Simulation summary

r²SCAN predicts that NaNiSb2 (P-3m1) has a D_calc of 5.73 g/cm3, an atomisation energy per atom of 3.04 eV per atom and a density of states at the Fermi energy of 0.242 per eV per atom. PET-OMAD, harmonic, on a structure that the potential relaxed and DFT didn't gives CuPSe3 (P-31m, no. 162) (element: Cu) a wavenumber of the lowest-lying q = 0 optical phonon computed with an ML potential (negative for an unstable mode) of 46 1/cm, an ω_max(Γ) (MLIP, no LO-TO splitting) of 442 1/cm, a lowest phonon frequency at cell-doubling wavevectors from a machine-learning potential (negative if imaginary) of 18 1/cm, a MLIP minimum phonon frequency ω_min (negative if imaginary, otherwise 0) of 0 1/cm, a maximum phonon frequency (machine-learning potential) of 442 1/cm and an average phonon frequency from a machine-learning interatomic potential of 165 1/cm.